Formula & System & Method & Result \\
\hline
gas-phase adduct of Ti(OH)$_{2}$F$_{2}$ with H$_{2}$O preceding protonolysis to Ti(OH)$_{3}$F and HF & S = 0 & ωB97X-D3(BJ) & Ti–F distance (bond broken in the reaction) 1.79 Å; Mayer bond order (MBO) of the Ti–F bond cleaved during the reaction 0.88; H–O distance (bond broken in the reaction) 0.97 Å; Mayer bond order (MBO) of the H–O bond cleaved during the reaction 0.96; Ti–O distance (bond formed in the reaction) 2.36 Å; Mayer bond index of the Ti-O bond that the reaction creates 0.30 \\
an intermediate of the gas-phase ligand exchange ReF6 + TiCl4 → ReClF5 + TiCl3F & doublet, with both the old and the new bonds & ωB97X-D3(BJ) & Ti–F distance (bond formed in the reaction) 2.01 Å; Mayer bond index of the Ti-F bond that the reaction creates 0.35 \\